Calculated properties

r2SCAN+rVV10 with HSE06 band edges gives a monoclinic Bi2In4S9(001)/cubic silicon(110) junction, lattice match 2 a ΔE_v (Bi2In4S9 relative to Si) of -1.02 eV and a ΔE_c (Bi2In4S9 relative to Si) of 0.172 eV.